Computed values

According to DFT (r2SCAN), a film, in (010) orientation, of Zr₂ZnAl (about 8 Å thick (on the ordered crystal's own axes), with Mg for the outermost Al) has a work function φ of 3.33 eV.